When a surface Ta atom (bonded to 5 N, and to F of the adsorbate; 0.5 Å below the adsorbate-free surface's top heavy atom; one of 2 alike) beside reacted CF4 (split into CF2 (on Ta) and 2 × F (on Ta)) on clean, distorted cubic TaN(100) surface (adsorption density 0.65 nm⁻²) is calculated with r²SCAN on r²SCAN+rVV10 geometries (remark: the thin slab distorts; the surface is metastable, as it has a lower form; other products may be lower), the Bader charge of Ta (ground state) is 2.17 e, the Bader charge of Ta (with the core hole, counting its charge) is 1.69 e and the range of the initial-state Ta 4f7/2 shifts over the like atoms (highest less lowest) is 0.07 eV. When the gas-phase oxidative addition of SiH2Cl2 to Ru(CH2CHCHCH2)(CO)2 to form Ru(CH2CHCHCH2)(SiH2Cl)Cl(CO)2 is calculated with transition-state theory with Eckart tunneling on r²SCAN-D4//ωB97X-D3(BJ) (remark: the same calculation in ωB97M-V missed its lab check on rates; overstated, as the saddle lies below the reactants; may be far slower at low pressure), the log10 of the rate constant in cm³ molecule⁻¹ s⁻¹ (100 °C, high-pressure limit) is -15.2, the log10 of the rate constant in cm³ molecule⁻¹ s⁻¹ (200 °C, high-pressure limit) is -15.4, the log10 of the rate constant in cm³ molecule⁻¹ s⁻¹ (300 °C, high-pressure limit) is -15.5 and the log10 of the rate constant in cm³ molecule⁻¹ s⁻¹ (400 °C, high-pressure limit) is -15.6. We ran RPBE on W at the symmetric tilt GB in hcp Ru with boundary plane (11-22) and tilt axis [1-100] (solute concentration per unit boundary area: 1.06 nm⁻²) (remark: the same calculation in r2SCAN missed its lab check) and found that its segregation energy from its most stable site in bulk Ru (negative if bound) (most stable site) is -0.15 eV. We ran PBE0-D3(BJ)//ωB97X-D3(BJ) on the gas-phase dissociative electron attachment e⁻ + TiF2(OH) → TiF2 + OH⁻ (remark: not checked against measurements) and found that its thermochemical threshold energy at 0 K is 3.47 eV. When Ge on Al's site in NiAl (Pm-3m) is calculated with PBEsol + defect scattering theory (remark: not checked against measurements), the residual resistivity in the dilute limit is 0.669 μΩ cm per at.%. When an isolated neutral Cr–Nb atom pair (lowest-energy state found, with respect to the isolated atoms) is calculated with scalar-relativistic ωB97M-V (remark: not checked against measurements), the interaction energy (0.25 Å apart) is 10106.9 eV, the interaction energy (0.3 Å apart) is 6711.1 eV, the interaction energy (0.35 Å apart) is 4465.3 eV, the interaction energy (0.4 Å apart) is 3098.1 eV, the interaction energy (0.45 Å apart) is 2225.1 eV and the interaction energy (0.5 Å apart) is 1630.6 eV. We ran binary-encounter-Bethe (BEB) theory on Hartree-Fock orbitals with an ωB97M-V threshold on gaseous Hf(vinyl)4 (name: tetravinylhafnium) (remark: not checked against measurements; Hartree-Fock's electronic state may differ from DFT's) and found that its total electron-impact ionization cross section at 10 eV is 0.197 Å², its total electron-impact ionization cross section at 12 eV is 1.70 Å², its total electron-impact ionization cross section at 15 eV is 4.69 Å², its total electron-impact ionization cross section at 20 eV is 9.82 Å², its total electron-impact ionization cross section at 30 eV is 17.2 Å² and its total electron-impact ionization cross section at 50 eV is 23.0 Å². When the etch step *RhF + *F → RhF2(g) (the Rh is an adatom, and takes F from the terrace) on Rh(111) with 9.1×10¹⁴ F/cm² on its terrace (surface unit cell of 0.99 nm²) is calculated with RPBE//r²SCAN+rVV10 (remark: not checked against measurements; another form of the site takes a further ligand with no barrier; its electronic state is in doubt; r2SCAN+rVV10's magnetism here may be an artefact; the open-shell product is less sure), the overall barrier (largest rise from any state to a later one, desorption included) is 0.85 eV. When a Si atom (bonded to 2 N and 2 C) of intact adsorbed SiMe2(NMe2)2 on clean TiN(100) slab (adsorption density 0.86 nm⁻²) is calculated with RPBE ΔSCF on r²SCAN+rVV10 geometries (remark: not checked against measurements; the hole is probably overscreened in this small cell), the core-level Si 2p3/2 binding-energy shift (relative to Si bonded to 2 N and 2 C in gaseous SiMe2(NMe2)2, after adding the adsorbate-free surface's work function) is -0.27 eV. When Sc-doped wurtzite GaN with Sc on 16.7% of cation sites, confined to alternate (0001) planes (Ga40Sc8N48 supercell, zero stress) is calculated with r2SCAN, the lattice constant a is 3.241 Å and the lattice constant c is 5.216 Å. When the (100) surface of FeAl (Pm-3m) (17.0 Å slab, cut between atomic planes 1.42 Å apart, with Fe outermost on one side and Al on the other, reconstructed in a cell of 2.84 × 5.68 Å, on the side cut with Fe outermost, for the Al atom 1.64 Å below the outermost atom) is calculated with r2SCAN (remark: a lower, probably false magnetic state was set aside), the Bader charge is 1.80 e and the shortest Al-Fe distance is 2.402 Å. When CH3C(CH)N adsorbed on Si-terminated CoSi2(111) is calculated with rev-vdW-DF2, the net Bader charge on the adsorbate is -1.67 e, the work function change on adsorption (one adsorbate per 1.12 nm²) is -0.56 eV and the highest harmonic wavenumber of the adsorbate is 3082 cm-1.